PtPdSi2 [Pmc21], (010) biaxial strain, ε = +3.6% by r2SCAN (remark: doubtful) → strain energy 28.21 meV/atom
Mg5ZnO6 [C2/m], (001) biaxial strain, ε = -2% by rigid-ion Morse (force field) → strain energy 8.562 meV/atom, mean biaxial stress (tension positive) -7.476 GPa
CsI [Fm-3m], +1.5% biaxial strain in the (001) plane by MACE-MPA-0 (machine-learned potential) → strain energy 2.066 meV/atom, mean biaxial stress (tension positive) 0.364 GPa
ScGaO3 [P63/mmc], (11-20) biaxial strain, ε = +2.4% by r2SCAN → strain energy 12.21 meV/atom, mean biaxial stress (tension positive) 7.381 GPa
LaIn6 [P4/nbm], +1.5% uniaxial strain along [100] by PET-OMat-S (machine-learned potential) → strain energy 1.032 meV/atom, stress along the uniaxial loading direction (positive for tension) 0.776 GPa
ordered Sc0.5In0.5N [R-3m], under biaxial strain of +2.4% in the (0001) plane, other dimensions fixed by WC → strain energy 19.93 meV/atom, mean biaxial stress (tension positive) 10.48 GPa
RhCo [R-3m], (11-20) biaxial strain, ε = +2.4% by MACE-MPA-0 (machine-learned potential) → strain energy 19.34 meV/atom, mean biaxial stress (tension positive) 9.585 GPa
perovskite MgGeO3 [Pnma], +1% biaxial strain in the (001) plane by rigid-ion Morse (force field) → strain energy 2.551 meV/atom, mean biaxial stress (tension positive) 4.276 GPa
Ca2PbSn5 [Pmmm], +4.5% shear strain between [100] and [001] by PBEsol (remark: doubtful) → strain energy 5.505 meV/atom
Cd4S3Se [P3m1], -1% biaxial strain in the (0001) plane by Stillinger-Weber (force field) → strain energy 2.114 meV/atom, mean biaxial stress (tension positive) -1.351 GPa
Ti4AlN3 [P63/mmc], (0001) biaxial strain, ε = -1.6% by GFN1-xTB (tight binding) → strain energy 6.205 meV/atom, mean biaxial stress (tension positive) -6.319 GPa
WN [P63/mmc], (0001) biaxial strain, ε = -3% by PET-OMat-S (machine-learned potential) → strain energy 48.06 meV/atom, mean biaxial stress (tension positive) -26.74 GPa